Simulation summary

1. Sn2MnSr2O8 [C2/m, no. 12]: r2SCAN+rVV10 total magnetic moment per atom 0.00 μB/atom